Calculated properties

| crystal | case | functional | remark | most stable defect charge state with the Fermi energy at the amorphous HfO2 valence-band edge [e] | stable charge state at the CBM of amorphous HfO2 [e] |
|---|---|---|---|---|---|
| O vacancy with 2 added F atoms near the amorphous HfO2/amorphous SiO2 interface | depth in a-HfO2 = 2.7 Å, relative to interface 1 | r²SCAN | one site in one model; shallow levels aren't counted; includes a wider rearrangement of the stack | 2 | 0.00 |